Computed values

r2SCAN meta-GGA predicts that an O atom (bonded to 2 In and 1 Zn; 3.26 Å from the defect) at interstitial H (charge -1; as a hydroxyl; nearest metals Ga at 2.4 Å, Zn at 2.6 Å, In at 2.8 Å, Ga at 3.1 Å and Zn at 3.3 Å) in amorphous form of InGaZnO4 (remark: such values missed their lab check; a learned potential made the glass; metals trap two of the electrons, and in HSE06 such forms are almost never as stable as charge +1; includes a lasting rearrangement of the glass) has a ¹⁷O quadrupolar coupling constant C_Q of 5.39 MHz and an asymmetry parameter η of the electric field gradient tensor of 0.14.